| formula | symmetry | method | result |
|---|---|---|---|
| LiNaAg₂I₄ | I4̄2m, tetragonal | r²SCAN | ΔEf -0.97 eV per atom |
| Mo5Pt | Cmmm | PET-MAD-S 1.6 (machine-learned potential) | G_VRH 60.18 GPa; modulus of elasticity (Hill average) 164.9 GPa; polycrystalline Poisson's ratio ν (Hill average) 0.370; longitudinal wave velocity of the polycrystalline aggregate 4.944 km/s; transverse elastic wave velocity in the polycrystal 2.243 km/s; Debye temperature derived from elastic moduli 301.2 K |